Simulation summary

3R-MoS2 in R3m, interstitial Si
functional: DFT-HSE06
nearest-neighbour distance dNN of Si (neighbour: S), charge 0: 2.17 Å

zincblende cadmium sulfide, substitutional Si impurity at the S site (SiS)
functional: DFT-r2SCAN
nearest-neighbour distance dNN of Si (neighbour: S), charge +4: 2.20 Å
Δr(Si) from the lattice site, q = +4: 2.48 Å
nearest-neighbour distance dNN of Si (neighbour: S), charge +2: 2.19 Å
Δr(Si) from the lattice site, q = +2: 2.62 Å